Q: What does RPBE//r2SCAN+rVV10 give for the reaction OH* + H2S → SH* + H2O (surface group's replacement) on hydroxylated hexagonal La2O3(0001) (10.0 OH nm⁻²) (1.20 nm² surface cell) (remark: not checked against measurements; no saddle was found; the barrier from the intact adsorbed state is unknown; the product isn't quite the equation's)?
A: The max(E_j − E_i) over all states i and later states j of the reaction path, including the desorbed state is 0.02 eV.

Q: What does r2SCAN meta-GGA give for cation–anion codoped Pca2₁ Hf0.5Zr0.5O2 (La on 3.12% of cation sites, F on 1.56% of anion sites) (no applied stress, one quasirandom Zr16Hf15LaO63F supercell, single-domain homogeneous reversal by way of the T phase (P4_2/nmc)) (remark: not checked against measurements)?
A: The ferroelectric switching barrier is 57.7 meV per formula unit, the ΔE between final and initial polarization states, E_final − E_initial, with dopants kept on their original sites is 2.8 meV per formula unit and the spontaneous polarization P_s (half the switched charge along c) is 49.5 μC/cm2.

Task: estimate the RPBE//rev-vdW-DF2 result for the reaction CCO* → C2* + O* on Mo(321) precovered with 18.9 O per nm² (1.11 nm² cell) (remark: not checked against measurements; the surface itself rearranges; the layer rearranges into a lower form than its reference; an adsorbed state may be short-lived; the layer rearranges into a higher form than its reference, and a lower one may exist; the layer has a lower arrangement that the search missed; may include a further rebuilding of the surface).
Answer: Δ_rE for separately adsorbed species 1.27 eV

Task: estimate the PBEsol ΔSCF on r2SCAN+rVV10 geometries result for a Cl atom (bonded to 3 Zr of the surface) of the adsorbed product of the step SiCl3* → SiCl2* + Cl* (earlier: Si2Cl6 dissociates at its bond to SiCl3; SiCl3 = trichlorosilyl) on clean (-111)-oriented monoclinic ZrO2 surface (surface concentration Γ = 0.75 nm⁻²) (remark: its lab check passed, but had no case like this; the product may have lower forms).
Answer: Cl 2p3/2 core ionization energy (relative to the vacuum level of the surface with no adsorbate, calibrated using one experimental peak) 204.27 eV

Task: estimate the RPBE//rev-vdW-DF2 result for SiF2 adsorbed on Si-terminated HfSi(210) (axes b < c < a) (remark: the same calculation in rev-vdW-DF2 missed its lab check).
Answer: energy of adsorption (negative = exothermic) -1.36 eV and ΔE_f (vs. HF(g), SiH4(g), H2(g)) -2.24 eV

Task: estimate the HSE06 ΔSCF on r2SCAN+rVV10 geometries result for a surface Hf atom (bonded to 6 O, and to F of the adsorbate; 1.1 Å below the adsorbate-free surface's top heavy atom) beside reacted BF3 (split into BF2 (on Hf and O) and F (on Hf)) on clean (001)-oriented monoclinic HfO2 surface (surface concentration Γ = 0.95 nm⁻²) (remark: its lab check passed, but had no case like this; the surface is metastable, as it has a lower form; its calibration, in a metal, may not carry over; other products may be lower; less sure for a transition metal in a compound).
Answer: Hf 4f7/2 core ionization energy (relative to the vacuum level of the surface with no adsorbate, calibrated using one experimental peak) 22.12 eV

Q: What does PBEsol ΔSCF on r2SCAN+rVV10 geometries give for a surface Ti atom (bonded to 7 Si, and to F of the adsorbate; level with the adsorbate-free surface's top heavy atom) beside reacted SF4 (split into S (on Si and Ti), 3 × F (on Ti) and F (on Si and Ti)) on clean C54-TiSi2(001) (surface concentration Γ = 0.64 nm⁻²) (remark: its lab check passed, but had no case like this; the thin slab distorts; the surface is metastable, as it has a lower form; other products may be lower)?
A: The E_B(Ti 2p3/2) − E_B(substrate Ti 2p3/2) is 0.50 eV.

Task: estimate the HSE06 hybrid DFT result for C on Ga's site near the interface of Al2O3 on cation-terminated In0.5Ga0.5As(001) (2.9 Å into the In0.5Ga0.5As from interface 1, the upper cation-terminated (001) face of In0.5Ga0.5As against Al2O3) (remark: one site in one model; shallow levels aren't counted; includes a wider rearrangement of the stack).
Answer: charge state with the lowest formation energy at every Fermi level in the In0.5Ga0.5As gap 1 e

Task: estimate the PW6B95-D3(BJ)//ωB97X-D3(BJ) result for the initial complex formed between Nb(CH3O)2Cl3 and CH3OH in the gas phase before protolytic cleavage to Nb(CH3O)3Cl2 and HCl (spin multiplicity 1) (remark: not checked against measurements).
Answer: H_rel (298 K, separated reactants as zero) -72.2 kJ mol⁻¹

Q: What does r2SCAN with a full core hole give for an O atom (of a hydroxyl; neighbours Ga at 1.85 Å (which has 4 O), Ga at 1.99 Å (5 O); H at 0.982 Å; 0.98 Å from the defect) at interstitial H (charge +1; as a hydroxyl; nearest metals Ga at 2.3 Å, Zn at 2.5 Å, Zn at 2.6 Å, Ga at 2.6 Å and Zn at 2.8 Å) in amorphous phase of InGaZnO4 (270 K/ps quench) (remark: such values missed their lab check; a learned potential made the glass; includes a lasting rearrangement of the glass)?
A: The ΔE_onset (O K-edge XAS, relative to the same atom without the defect) is 1.88 eV and the E_centroid(with defect) − E_centroid(without defect) for the same atom's O K-edge absorption is 0.83 eV.

Q: What does r2SCAN meta-GGA give for hafnium solute at the Σ11[1-10](113) symmetrical tilt grain boundary in face-centered cubic iridium (area per solute atom of 0.86 nm²) (remark: only its sign was checked against measurements)?
A: The free-surface minus interface segregation energy per solute atom (Rice-Wang, negative = embrittling), with the solute at its as-cleaved surface site is 0.05 eV and the change in work of separation per area, solute retained at the site exposed by cleavage is 0.01 J/m^2.

Task: estimate the r2SCAN meta-GGA result for an O atom (bonded to 2 In and 1 Ga; 2.43 Å from the defect) at an O vacancy with one H 2.4 Å away (charge -1; as H on metal; the missing O was bonded to 1 In and 2 Ga; the metals nearest to the vacant site are Ga at 1.3 Å, In at 1.9 Å, Ga at 2.2 Å, Ga at 3.6 Å and In at 3.6 Å) in amorphous In-Ga mixed oxide with a molar In-to-Ga ratio of 1:1 (remark: such values missed their lab check; a learned potential made the glass; metals trap two of the electrons, and in HSE06 such forms are almost never as stable as charge +1).
Answer: C_Q (e²qQ/h) of ¹⁷O 5.99 MHz and EFG tensor asymmetry 0.07